Crystal  Symmetry  Functional  Vacuum level difference across the freestanding monolayer [eV]
WSeS  #164  r²SCAN+D4  0.72